Computed values

V2KS2O (space group P4/mmm) / PBEsol / ΔH_f -1.48 eV/atom
Rb2CsYF6 (space group Fm-3m) / SevenNet-0 (machine-learned potential) / ΔH_f -3.23 eV/atom
HgZn5STe3Se2 (space group Pm) / PET-OMat-S (machine-learned potential) / ΔH_f -0.50 eV/atom
Lu2Co3NiSi4 (space group C222) / PBEsol / ΔH_f -0.87 eV/atom
B3N2P (space group Fmm2) / SOGGA (remark: doubtful: it includes the strain energy of another functional's geometry) / ΔH_f -0.51 eV/atom
Sn3NiSr (space group I4mm) / SCAN+rVV10 (remark: doubtful: it includes the strain energy of another functional's geometry) / ΔH_f -0.52 eV/atom
Ru2BaAsP (space group I4mm) / RPA@r²SCAN / ΔH_f -0.84 eV/atom
Bi2Ba4S (space group I4/mmm) / LDA (remark: doubtful: it includes the strain energy of another functional's geometry) / ΔH_f -1.21 eV/atom
Al3CoHf2 (space group Cmmm) / SOGGA11 / ΔH_f -0.35 eV/atom
BaCeGe2 (space group Cmcm) / PET-OMat-S (machine-learned potential) / ΔH_f -0.63 eV/atom
SrCsP (space group P4/nmm) / r²SCAN+D4 / ΔH_f -0.89 eV/atom
BiSbSe2Te (space group R-3m) / mBEEF (remark: doubtful: it includes the strain energy of another functional's geometry) / ΔH_f -0.18 eV/atom
VCl3 (space group C2/m) / r²SCAN+D3(BJ) / ΔH_f -1.66 eV/atom [measured: VCl3 (R-3): formation enthalpy -560.66 kJ/mol (298 K)]
Nb5MgO12 (space group C2) / r²SCAN+D3(BJ)-ATM (remark: doubtful: it includes the strain energy of another functional's geometry) / ΔH_f -2.70 eV/atom
MnZnSi (space group P4/nmm) / r2SCAN (remark: not the ground state) / ΔH_f -0.11 eV/atom
V2CSb (space group P63/mmc) / PET-OMat-S (machine-learned potential) / ΔH_f -0.33 eV/atom
C16H12N8Se2 (space group P-1) / r²SCAN+D3(BJ)-ATM / ΔH_f 0.09 eV/atom
Ag2CaLi2As2 (space group R-3m) / r2SCAN / ΔH_f -0.72 eV/atom
SnHfS4 (space group P-4m2) / PET-OMat-S (machine-learned potential) / ΔH_f -0.96 eV/atom
Al4B3P7 (space group Imm2) / PBEsol / ΔH_f -0.31 eV/atom
La4GeAsSe2 (space group Imma), Imma-type order, 62% pairs of dissimilar atoms / r2SCAN / ΔH_f -1.92 eV/atom
Mo2SbTe3 (space group P-3m1) / rev-vdW-DF2 (remark: doubtful: two programs disagree under rev-vdW-DF2) / ΔH_f 0.14 eV/atom
RhRu7 (space group Fm-3m) / LDA / ΔH_f 0.10 eV/atom
C11H20N2Se3 (space group P1) / rVV10 / ΔH_f -0.09 eV/atom